{"formula": "CaAuAgIn", "sg": "F-43m, No. 216", "case": "(110)-oriented surface, 4.9 Å thick layer", "xc": "r²SCAN", "vacuum work function [eV]": 3.09}
{"formula": "LaY2Ni4Zn2", "sg": "C2/m, No. 12", "case": "(010)-oriented surface, 6.2 Å thick layer", "xc": "r²SCAN", "vacuum work function [eV]": 3.40}